trigonal Sn5S2Se4Te4 (P3m1) by DFT (LDA) => electronic DOS in a window of about ±0.4 eV centered on the Fermi energy 0.380 states/eV per atom
trigonal Sc3Ni2Cu (P-3m1), under biaxial strain of -2.4% in the (0001) plane, other dimensions fixed by DFT-HSE06 => electronic DOS in a window of about ±0.4 eV centered on the Fermi energy 0.514 states/eV per atom, elastic strain energy 15.19 meV atom⁻¹, mean biaxial stress (tension positive) -6.560 GPa
BaMg2Au2 (I4/mmm) by SCAN => electronic DOS in a window of about ±0.2 eV centered on the Fermi energy 0.433 states/eV per atom
orthorhombic Ag2CdSiSeTe3 (Aem2), Cm ordering, 42% unlike pairs by rSCAN (remark: doubtful: it includes the strain energy of another functional's geometry) => formation energy -0.26 eV/atom